Calculated properties

- [TiF2(OH)(H2O)3] in aqueous solution, octahedral, doublet: ωB97M-V/SMD//B3LYP-D4 with 12 explicit outer waters total intrinsic atomic orbital charge on the outer waters 0.09 e
- [Ti(H2PO4)(H3PO4)(OH)(H2O)3]²⁺ dissolved in water, octahedral, singlet, ligand bound by 2 phosphoryl O, protonated at phosphoryl O ×5; ligand, in any protonation state: phosphate: ωB97M-V/SMD//B3LYP-D4 with 12 explicit outer waters total intrinsic atomic orbital charge on the outer waters 1.00 e